Calculated properties

1. LuCu4Se2I3 (P3m1, No. 156): a calculation of effective masses (r²SCAN on HSE06's structure, without spin-orbit coupling) avg. mh* 1.386 m0, DOS effective mass of electrons mde 0.291 m0, minimum directional electron effective mass 0.201 m0, m*e along the heaviest axis 0.975 m0, interband spacing to the next-higher band at the electron band edge 1.13 eV, m*_DOS,h 2.307 m0
2. SrCrMoS4 (Pm): r²SCAN+rVV10, averaged at 300 K avg. mh* 1.15 m0
3. ordered AgBr0.5Cl0.5 (R-3m, No. 166): r²SCAN, averaged at 300 K avg. mh* 0.72 m0
4. La2FeRhO6 (R-3, No. 148): r²SCAN+U, averaged at 300 K avg. mh* 2.59 m0
5. thallium(III) oxychloride (Pmmn, No. 59): r²SCAN, averaged at 300 K avg. mh* 2.08 m0
6. MoTeSe (P-3m1): r²SCAN+D4, averaged at 300 K avg. mh* 1.26 m0
7. MgPt3O6 (Cmmm, No. 65): a calculation of effective masses (r²SCAN on HSE06's structure, without spin-orbit coupling) avg. mh* 0.77 m0, DOS effective mass of electrons mde 4.41 m0, minimum directional electron effective mass 1.40 m0, m*e along the heaviest axis 4.00 m0, interband spacing to the next-higher band at the electron band edge 0.51 eV, m*_DOS,h 4.36 m0
8. rock-salt BaTe (Fm-3m): r²SCAN, averaged at 300 K avg. mh* 0.66 m0
9. zinc metaarsenite (P2_1/c, No. 14): r²SCAN, averaged at 300 K avg. mh* 3.63 m0
10. HgMnBr4 (R-3m, No. 166): r²SCAN+U+rVV10, averaged at 300 K avg. mh* 2.34 m0
11. InGa3AsP3 (Amm2, No. 38): r²SCAN+rVV10, averaged at 300 K avg. mh* 0.29 m0
12. Hg3AsSe4I (P6_3mc, No. 186): r²SCAN+rVV10, averaged at 300 K avg. mh* 1.39 m0
13. Na5NbO5 (C2/c, No. 15): r²SCAN, averaged at 300 K avg. mh* 10.49 m0
14. SrCaPb2S4 (P21/m): r²SCAN, averaged at 300 K avg. mh* 0.24 m0
15. AuTe2Br (Cmcm, No. 63): r²SCAN+rVV10, averaged at 300 K avg. mh* 1.15 m0
16. AlGe2Se (P-3m1): r²SCAN, averaged at 300 K avg. mh* 0.45 m0
17. SrMg2N2 (P63/mmc): r²SCAN+rVV10, averaged at 300 K avg. mh* 0.82 m0
18. LaAgO2 (I4_1/amd, No. 141): r²SCAN, averaged at 300 K avg. mh* 2.36 m0
19. chalcopyrite manganese germanium phosphide: r²SCAN+rVV10, averaged at 300 K avg. mh* 1.23 m0
20. CsVI3 (Pm-3m, No. 221): r²SCAN+rVV10, averaged at 300 K avg. mh* 3.10 m0
21. Li6CaCd2O6 (R-3, No. 148): r²SCAN, averaged at 300 K avg. mh* 2.71 m0
22. Bi2CrS4Cl (C2/m): r²SCAN+rVV10, averaged at 300 K avg. mh* 1.24 m0
23. SrHfN2 (P4/nmm): r²SCAN, averaged at 300 K avg. mh* 0.70 m0
24. zinc-blende beryllium sulphide (F-43m, No. 216): a calculation of effective masses (r²SCAN on HSE06's structure, without spin-orbit coupling) avg. mh* 0.67 m0, DOS effective mass of electrons mde 0.84 m0, minimum directional electron effective mass 0.37 m0, m*e along the heaviest axis 0.37 m0, interband spacing to the next-higher band at the electron band edge 1.79 eV, m*_DOS,h 2.26 m0